| compound | space group | system | method | remark | result |
|---|---|---|---|---|---|
| bare Ru(0001) | - | reaction Ta(NMe2)5 → C10H29N5Ta* + H* (by C-H scission; Ta(NMe2)5 = pentakis(dimethylamido)tantalum) at a full inhibitor layer of (dimethylamino)trimethylsilane (bound by SiMe3(NMe2) → SiC5H14N* + ½ H2; 1.9 per nm²), 1.57 nm² cell, gas at 10 Pa | transition-state theory on optB88-vdW//r²SCAN+rVV10 | not checked against measurements; an unconfirmed saddle; assumes that the H is carried off; the inhibitors move aside, over an unknown barrier; with estimated vibrations | log10 of the net rate per site in s⁻¹, ignoring competing reactions (150 °C) -4.9; log10 of the net rate per site in s⁻¹, ignoring competing reactions (250 °C) -5.2; log10 of the net rate per site in s⁻¹, ignoring competing reactions (350 °C) -5.4 |
| α-quartz SiO2 | P3_221 | interstitial Ir atom (Ir_i), spin state with total moment 1 μB for defect charge 0 and 0 μB for defect charge -1 | DD-r²SCAN | - | mass-weighted displacement ΔQ between the charge states (0/-1) 6.34 amu^½ Å; largest displacement of an atom between the charge states (0/-1) 0.36 Å |
| Al-terminated θ-CuAl2(001) surface with one Al atom at 4.7 Å depth replaced by P | - | - | r²SCAN+rVV10 on rescaled rev-vdW-DF2 geometries | the same calculation in rev-vdW-DF2 missed its lab check on pure metals | substitution energy (P taken from gaseous PH3 minus 3/2 H2, Al returned to solid Al) 0.55 eV |
| V_Se in free-standing monolayer 2H-WSe2 | - | - | r²SCAN+rVV10+SOC | such values missed their lab check | transition level above valence band (0/-1) 1.29 eV; transition level below conduction band (0/-1) 0.12 eV; transition level relative to the vacuum level (0/-1) -3.80 eV |
| VBr2 | C2/m | - | optB88-vdW//rev-vdW-DF2 | not checked against measurements; open d shells are described poorly without a U | harmonic enthalpy of formation at 298 K (from solid V and Br2 gas at 1 bar) -1.151 eV/atom |
| N_O defect in a-In-Ga-Zn-O with a cation ratio of In:Ga:Zn = 5:1:6 | - | originally fourfold-coordinated O site, 1.99 Å to Zn, 2.05 Å to In, 2.12 Å to Zn, 2.31 Å to In | r²SCAN | a learned potential made the glass; not checked against measurements, and a related check on crystals missed; the RPA puts such levels lower in energy; one site in one model; in a larger cell the conduction band may take its electrons | transition level below conduction band (+1/-1) 0.39 eV |
| clean silicon (001) surface with a 2×1 reconstruction | - | reaction Sn (second layer) + Si (top layer) → Sn (top layer) + Si (second layer) (direct exchange between the top two layers; the two bonded atoms swap places directly, with no adatom or vacancy to help), 2.36 nm² slab cell | r²SCAN+rVV10 | a bare dimer is flat rather than buckled in some state | zero-point correction to the activation barrier -0.04 eV; zero-point correction to the reaction energy 0.00 eV |
| surface decomposition of SiF3CH3* to SiF2CH3* + F* on the Si termination of tetragonal-phase MoSi2(112) | - | - | optB88-vdW//rev-vdW-DF2 | not checked against measurements | reaction energy (each species adsorbed separately) -0.75 eV |
| gaseous SnH(OMe)2 | - | name: hydridodimethoxotin | ωB97X-D3(BJ) | - | Hirshfeld charge on the Sn atom 0.54 e; Hirshfeld charge on the lone H on the central Sn -0.06 e; Hirshfeld charge on each methoxo ligand -0.24 e; Hirshfeld spin population on the Sn atom 0.62; Hirshfeld spin population on the lone H on the central Sn 0.13; Hirshfeld spin population on each methoxo ligand 0.12 |
| O-deficient site (V_O) with 2 F added, close to the a-SiO2/a-InGaZnO4 interface | - | depth in a-InGaZnO4 = 2.2 Å, relative to interface 1 | HSE | one site in one model; not checked against measurements | binding energy (positive if bound) relative to 2 free F atoms (charge 0 before and after) 9.12 eV; binding energy (positive if bound) relative to 2 free F atoms (Fermi level at the CBM of amorphous InGaZnO4) 9.12 eV |
| vacant O site near the interface of (001)-oriented monoclinic HfO2 on amorphous SiO2 | - | 0.6 Å into the amorphous SiO2 from interface 1, total charge 0, reaction: the O vacancy + H2 → 2 H on its cations | RPBE | one path at one site in one model; not checked against measurements | forward barrier 0.28 eV; reverse barrier 1.76 eV; reaction energy (final less initial state) -1.48 eV |
| aqueous protolytic equilibrium [Pd(OH)2(H2O)4]²⁺ ⇄ [Pd(OH)3(H2O)3]⁺ + H⁺ | - | - | ωB97M-V/SMD//B3LYP-D4 with 12 explicit outer waters | this method missed its lab check; the method's mean absolute error on like measurements is 1.6 log units; a structure keeps a stray imaginary mode | pKa at 25 °C -0.6; standard Gibbs energy of reaction at 25 °C -3.5 kJ/mol |
| InGaZnO4 | P2/m | Sn on In's site next to interstitial O, Ga and Zn ordered in rows, charge +1, on the In site with 6 O at 2.15 to 2.21 Å and the O site with 1 Ga at 1.94 Å and 3 In at 2.21 to 2.23 Å | r²SCAN | such values missed their lab check, which had only other elements | initial-state In 3d binding-energy shift from the perfect crystal (one atom 2.6 Å from the defect's centre) 0.34 eV; initial-state Ga 2p binding-energy shift from the perfect crystal (one atom 2.8 Å from the defect's centre) 0.20 eV; initial-state In 3d binding-energy shift from the perfect crystal (one atom 2.9 Å from the defect's centre) 0.40 eV |
| aqueous oxidation of the Si-Si bond of Si(OH)F-Si on an edge of a ten-atom cage cut from silicon and capped with H, as on a (100) face (a cluster model of silicon) by peracetic acid | - | 3 extra explicit H2O, [etchant] = 1 M, multistep oxidation pathway | ωB97M-V/SMD//B3LYP-D4 | this method missed its lab check | Gibbs energy of the reactant complex relative to the separated reactants (25 °C) 15.1 kJ/mol; Gibbs energy of the first transition state relative to the separated reactants (Si-O forms and H transfer, 25 °C) 42.0 kJ/mol; Gibbs energy of the intermediate relative to the separated reactants (adduct, 25 °C) 35.6 kJ/mol; Gibbs energy of the second transition state relative to the separated reactants (Si-O forms, Si-Si breaks, O-O breaks and H transfer, 25 °C) 67.7 kJ/mol; Gibbs energy of the product complex relative to the separated reactants (25 °C) -505.5 kJ/mol |
| pristine (0001) facet of α-phase Al2O3 | - | Cl atom (in CH3Cl2Si; bonded to Si, and to Al of the surface) of reacted SiMeCl3 (split into CH3Cl2Si (on Al and O) and Cl (on Al)), adsorbed at an areal density of 0.73/nm² | HSE06 ΔSCF on r²SCAN+rVV10 geometries | its lab check passed, but had no case like this; other products may be lower | core-level Cl 2p3/2 binding energy (from the vacuum level of the adsorbate-free surface, calibrated to one measured line) 205.59 eV |
| Au | Fm-3m | W on Au's site at the intrinsic stacking fault on (111) | RPBE on r²SCAN geometries | not checked against measurements | segregation energy (on the site nearest the fault plane, negative if bound) 0.094 eV; segregation energy (on the lowest site near the fault, negative if bound) 0.011 eV |
| isolated neutral Na–Sb diatomic system | - | lowest electronic state found, relative to the separated-atom limit | scalar-relativistic LDA | not checked against measurements | interaction energy (0.5 Å apart) 1074.1 eV; interaction energy (0.6 Å apart) 615.7 eV; interaction energy (0.7 Å apart) 379.6 eV; interaction energy (0.8 Å apart) 242.7 eV; interaction energy (0.9 Å apart) 152.2 eV; interaction energy (1 Å apart) 95.42 eV |
| CHCHCHC* → CHCHCH* + C* on Si-terminated TiSi2(111) in the C54 structure | - | - | rev-vdW-DF2 | not checked against measurements; the surface itself rearranges | reaction energy (each species adsorbed separately) -0.16 eV |
| Si(110) with a full top-site H termination (one H per top Si atom) after adsorbing 3.2 HF per nm² | - | lateral cell area of 1.25 nm² | HSE06//r²SCAN+rVV10 | a rebuilt layer, which a real surface needn't reach; r2SCAN+rVV10 missed its lab check on level shifts | shift of the vacuum level from the unmodified surface (against the potential deep in the slab) 0.42 eV |
| NiSi | Pnma | interstitial In | RPBE on r²SCAN geometries | not checked against measurements; it pushes an atom of Ni off its site | solution energy (against bulk In) 3.72 eV |
| indium zinc oxide (amorphous, 1 In per 3 Zn) | - | O atom (neighbours Zn at 1.98 Å (which has 4 O), Zn at 2.00 Å (4 O), Zn at 2.06 Å (4 O), Zn at 2.09 Å (4 O)), defect-free, melt-quenched sample 1, broadened by 1 eV, energy scale aligned to the experimental peak of ZnO | r²SCAN with a full core hole | not checked against measurements; a learned potential made the glass | peak cross-section of the O K-edge absorption (1st of 3 peaks) 1.19 Mb; peak cross-section of the O K-edge absorption (2nd of 3 peaks) 0.60 Mb; peak cross-section of the O K-edge absorption (3rd of 3 peaks) 0.43 Mb |
| cubic BAs | F-43m | F on As's site, neutral, F relaxed off the site, 1e20 defects/cm³ | HSE06 (partly with r²SCAN force constants) + T-matrix and Boltzmann transport | the same calculation in r2SCAN missed its lab check; from a small supercell, whose images affect the defect strongly | reduction of the lattice thermal conductivity at 300 K 94 %; added thermal resistivity at 300 K 9.4 m K/kW |
| an isolated pair of neutral Mo and Os atoms | - | lowest electronic state found, relative to the separate atoms | scalar-relativistic MP2 | not checked against measurements; lacks spin-orbit coupling, which matters here; less sure, as one determinant describes the pair poorly | interaction energy (1.1 Å apart) 132.4 eV |
| Os | P6_3/mmc | free-standing 0.48 nm diameter [10-10] nanowire, 6 atoms per unit cell | PBEsol on rescaled r²SCAN geometries | - | largest atomic magnetic moment 0.81 μB; lowest atomic magnetic moment (negative if opposed to the largest) 0.08 μB; net sum of the atomic magnetic moments (per 6-atom cell) 3.40 μB |